First-principles data

## glassy HfO<sub>2</sub>, F-for-O substitution, average over sites
HSE06 hybrid DFT results
remark: this method failed its lab check; a learned potential made the glass
ε(0/-1) − E<sub>v</sub>: 4.74 eV
E<sub>c</sub> − ε(0/-1): 0.87 eV
ε(+1/-1) − E<sub>v</sub>: 4.81 eV
E<sub>c</sub> − ε(+1/-1): 0.80 eV

## glassy WO<sub>3</sub>, Zr-for-W substitution, average over sites
r2SCAN meta-GGA results
remark: the same calculation in HSE06 failed its lab check; a learned potential made the glass
ε(0/-1) − E<sub>v</sub>: 1.46 eV
ε(-1/-2) − E<sub>v</sub>: 0.91 eV
ε(-2/-3) − E<sub>v</sub>: 2.73 eV
ε(0/-2) − E<sub>v</sub>: 1.18 eV

## amorphous GeO2, Mn on Ge's site, mean over sites
r2SCAN meta-GGA results
remark: the same calculation in HSE06 failed its lab check; a learned potential made the glass
ε(+1/0) − E<sub>v</sub>: 1.43 eV
ε(0/-1) − E<sub>v</sub>: 2.67 eV
ε(-1/-2) − E<sub>v</sub>: 4.32 eV

## amorphous Zr2Al2O7, interstitial H, mean over sites
HSE06 hybrid DFT results
remark: this method failed its lab check; a learned potential made the glass; the carrier often lies away from the defect
ε(+1/0) − E<sub>v</sub>: 4.56 eV
E<sub>c</sub> − ε(+1/0): 0.71 eV
ε(0/-1) − E<sub>v</sub>: 2.88 eV
E<sub>c</sub> − ε(0/-1): 2.39 eV

## glassy HfSiO<sub>4</sub>, Mo-for-Si substitution, average over sites
HSE06 hybrid DFT results
remark: this method failed its lab check; a learned potential made the glass
ε(+2/+1) − E<sub>v</sub>: 2.08 eV
E<sub>c</sub> − ε(+2/+1): 3.86 eV
ε(+1/0) − E<sub>v</sub>: 3.09 eV
E<sub>c</sub> − ε(+1/0): 2.85 eV
ε(0/-1) − E<sub>v</sub>: 4.16 eV
E<sub>c</sub> − ε(0/-1): 1.78 eV

## glassy Al<sub>2</sub>O<sub>3</sub>, Pt-for-Al substitution, average over sites
HSE06 hybrid DFT results
remark: this method failed its lab check; a learned potential made the glass
ε(-2/-3) − E<sub>v</sub>: 4.13 eV
E<sub>c</sub> − ε(-2/-3): 1.33 eV
ε(-1/-3) − E<sub>v</sub>: 4.25 eV
E<sub>c</sub> − ε(-1/-3): 1.21 eV

## glassy LaAlO<sub>3</sub>, Al-on-La antisite, average over sites
HSE06 hybrid DFT results
remark: this method failed its lab check; a learned potential made the glass; the carrier often lies away from the defect
ε(+1/0) − E<sub>v</sub>: 0.93 eV
E<sub>c</sub> − ε(+1/0): 4.34 eV
ε(0/-1) − E<sub>v</sub>: 4.89 eV
E<sub>c</sub> − ε(0/-1): 0.38 eV

## glassy Si<sub>4</sub>N<sub>2</sub>O<sub>5</sub>, B-for-Si substitution, average over sites
HSE06 hybrid DFT results
remark: this method failed its lab check in oxides; a learned potential made the glass; HSE06 spreads holes too much in silica; the carrier often lies away from the defect
ε(0/-1) − E<sub>v</sub>: 1.61 eV
E<sub>c</sub> − ε(0/-1): 3.85 eV

## glassy TiO<sub>2</sub>, Cd-for-Ti substitution, average over sites
HSE06 hybrid DFT results
remark: this method failed its lab check; a learned potential made the glass; the carrier often lies away from the defect
ε(0/-1) − E<sub>v</sub>: 2.44 eV
E<sub>c</sub> − ε(0/-1): 1.80 eV
ε(-1/-2) − E<sub>v</sub>: 1.35 eV
E<sub>c</sub> − ε(-1/-2): 2.89 eV

## glassy SiN<sub>1.333</sub>, H-for-N substitution, average over sites
HSE06 hybrid DFT results
remark: this method failed its lab check in oxides; a learned potential made the glass; the carrier often lies away from the defect
ε(0/-1) − E<sub>v</sub>: 3.24 eV
E<sub>c</sub> − ε(0/-1): 0.97 eV

## glassy InGaZnO<sub>4</sub>, S-for-O substitution, average over sites
HSE06 hybrid DFT results
remark: this method failed its lab check; a learned potential made the glass; only 1 of 6 sites gave a value
ε(0/-1) − E<sub>v</sub>: 3.73 eV
E<sub>c</sub> − ε(0/-1): -0.94 eV

## glassy La<sub>2</sub>O<sub>3</sub>, Mo-for-La substitution, average over sites
HSE06 hybrid DFT results
remark: this method failed its lab check; a learned potential made the glass
ε(+3/+2) − E<sub>v</sub>: 2.34 eV
E<sub>c</sub> − ε(+3/+2): 2.44 eV
ε(+2/+1) − E<sub>v</sub>: 2.87 eV
E<sub>c</sub> − ε(+2/+1): 1.91 eV
ε(+1/0) − E<sub>v</sub>: 3.35 eV
E<sub>c</sub> − ε(+1/0): 1.42 eV

## glassy ZrSiO<sub>4</sub>, interstitial B atom, average over sites
r2SCAN meta-GGA results
remark: the same calculation in HSE06 failed its lab check; a learned potential made the glass
ε(+3/+2) − E<sub>v</sub>: 3.27 eV
ε(+2/+1) − E<sub>v</sub>: 2.95 eV
ε(+3/+1) − E<sub>v</sub>: 3.11 eV

## amorphous SrTiO3, Ta on Ti's site, mean over sites
HSE06 hybrid DFT results
remark: this method failed its lab check; a learned potential made the glass; the carrier often lies away from the defect
ε(+1/0) − E<sub>v</sub>: 3.93 eV
E<sub>c</sub> − ε(+1/0): 0.87 eV
ε(0/-1) − E<sub>v</sub>: 4.12 eV
E<sub>c</sub> − ε(0/-1): 0.68 eV
ε(+1/-1) − E<sub>v</sub>: 4.03 eV
E<sub>c</sub> − ε(+1/-1): 0.78 eV

## glassy SnO<sub>2</sub>, Si-for-Sn substitution, average over sites
HSE06 hybrid DFT results
remark: this method failed its lab check; a learned potential made the glass
ε(+1/0) − E<sub>v</sub>: 0.85 eV
E<sub>c</sub> − ε(+1/0): 1.45 eV

## glassy TeO<sub>2</sub>, O self-interstitial, average over sites
HSE06 hybrid DFT results
remark: this method failed its lab check; a learned potential made the glass
ε(0/-1) − E<sub>v</sub>: 2.16 eV
E<sub>c</sub> − ε(0/-1): 1.76 eV
ε(-1/-2) − E<sub>v</sub>: 1.00 eV
E<sub>c</sub> − ε(-1/-2): 2.92 eV
ε(0/-2) − E<sub>v</sub>: 1.58 eV
E<sub>c</sub> − ε(0/-2): 2.34 eV

## glassy La<sub>2</sub>Si<sub>2</sub>O<sub>7</sub>, Nb-for-La substitution, average over sites
r2SCAN meta-GGA results
remark: the same calculation in HSE06 failed its lab check; a learned potential made the glass
ε(+2/+1) − E<sub>v</sub>: 2.64 eV
ε(+1/0) − E<sub>v</sub>: 3.38 eV
ε(0/-1) − E<sub>v</sub>: 4.07 eV

## glassy SiO<sub>2</sub>, holes trapped by the film itself, average over sites
HSE06 hybrid DFT results
remark: this method failed its lab check; a learned potential made the glass; HSE06 spreads holes too much in silica; often metastable
ε(+1/0) − E<sub>v</sub>: -0.05 eV
E<sub>c</sub> − ε(+1/0): 7.54 eV

## glassy ZrO<sub>2</sub>, P-for-O substitution, average over sites
r2SCAN meta-GGA results
remark: the same calculation in HSE06 failed its lab check; a learned potential made the glass
ε(+1/0) − E<sub>v</sub>: 3.10 eV
ε(0/-1) − E<sub>v</sub>: 2.18 eV
ε(+1/-1) − E<sub>v</sub>: 2.64 eV

## glassy Si<sub>2</sub>N<sub>2</sub>O, N-on-O antisite, average over sites
r2SCAN meta-GGA results
remark: the same calculation in HSE06 failed its lab check in oxides; a learned potential made the glass
ε(+1/0) − E<sub>v</sub>: -0.06 eV
ε(0/-1) − E<sub>v</sub>: 0.86 eV

## glassy Al<sub>2</sub>SiO<sub>5</sub>, H-for-O substitution, average over sites
HSE06 hybrid DFT results
remark: this method failed its lab check; a learned potential made the glass; HSE06 spreads holes too much in silica; the carrier often lies away from the defect
ε(+1/-1) − E<sub>v</sub>: 4.57 eV
E<sub>c</sub> − ε(+1/-1): 1.17 eV

## glassy AlN, Ta-for-Al substitution, average over sites
r2SCAN meta-GGA results
remark: the same calculation in HSE06 failed its lab check in oxides; a learned potential made the glass
ε(+2/+1) − E<sub>v</sub>: 1.52 eV
ε(+1/0) − E<sub>v</sub>: 1.95 eV
ε(0/-1) − E<sub>v</sub>: 2.63 eV
ε(+2/0) − E<sub>v</sub>: 1.74 eV

## glassy Al<sub>2</sub>HfO<sub>5</sub>, As-for-Al substitution, average over sites
HSE06 hybrid DFT results
remark: this method failed its lab check; a learned potential made the glass
ε(+2/0) − E<sub>v</sub>: 2.22 eV
E<sub>c</sub> − ε(+2/0): 3.51 eV

## glassy Ta<sub>2</sub>O<sub>5</sub>, Mo-for-Ta substitution, average over sites
HSE06 hybrid DFT results
remark: this method failed its lab check; a learned potential made the glass
ε(+1/0) − E<sub>v</sub>: 2.86 eV
E<sub>c</sub> − ε(+1/0): 2.02 eV
ε(0/-1) − E<sub>v</sub>: 3.59 eV
E<sub>c</sub> − ε(0/-1): 1.30 eV
ε(-1/-2) − E<sub>v</sub>: 4.28 eV
E<sub>c</sub> − ε(-1/-2): 0.61 eV

## amorphous In2O3, interstitial Cl, mean over sites
HSE06 hybrid DFT results
remark: this method failed its lab check; a learned potential made the glass
ε(+1/0) − E<sub>v</sub>: 1.77 eV
E<sub>c</sub> − ε(+1/0): 0.33 eV
ε(0/-1) − E<sub>v</sub>: 1.07 eV
E<sub>c</sub> − ε(0/-1): 1.03 eV
ε(+1/-1) − E<sub>v</sub>: 1.42 eV
E<sub>c</sub> − ε(+1/-1): 0.68 eV

## glassy Hf<sub>2</sub>Si<sub>2</sub>N<sub>2</sub>O<sub>5</sub>, N self-interstitial, average over sites
HSE06 hybrid DFT results
remark: this method failed its lab check in oxides; a learned potential made the glass; often metastable
ε(-1/-2) − E<sub>v</sub>: 2.77 eV
E<sub>c</sub> − ε(-1/-2): 1.61 eV

## amorphous Ga2O3, Ti on Ga's site, mean over sites
r2SCAN meta-GGA results
remark: the same calculation in HSE06 failed its lab check; a learned potential made the glass; only 1 of 6 sites gave a value
ε(0/-1) − E<sub>v</sub>: 3.66 eV

## glassy Al<sub>2</sub>MgO<sub>4</sub>, Ge-for-Al substitution, average over sites
HSE06 hybrid DFT results
remark: this method failed its lab check; a learned potential made the glass
ε(+1/0) − E<sub>v</sub>: 4.06 eV
E<sub>c</sub> − ε(+1/0): 1.11 eV
ε(0/-1) − E<sub>v</sub>: 3.11 eV
E<sub>c</sub> − ε(0/-1): 2.07 eV
ε(+1/-1) − E<sub>v</sub>: 3.59 eV
E<sub>c</sub> − ε(+1/-1): 1.59 eV

## amorphous Y2O3, W on Y's site, mean over sites
HSE06 hybrid DFT results
remark: this method failed its lab check; a learned potential made the glass
ε(+3/+2) − E<sub>v</sub>: 2.77 eV
E<sub>c</sub> − ε(+3/+2): 2.38 eV
ε(+2/+1) − E<sub>v</sub>: 3.37 eV
E<sub>c</sub> − ε(+2/+1): 1.79 eV
ε(+1/0) − E<sub>v</sub>: 3.72 eV
E<sub>c</sub> − ε(+1/0): 1.44 eV

## glassy Sc<sub>2</sub>O<sub>3</sub>, Sn-for-Sc substitution, average over sites
r2SCAN meta-GGA results
remark: the same calculation in HSE06 failed its lab check; a learned potential made the glass
ε(+1/0) − E<sub>v</sub>: 3.42 eV
ε(0/-1) − E<sub>v</sub>: 2.42 eV
ε(+1/-1) − E<sub>v</sub>: 2.92 eV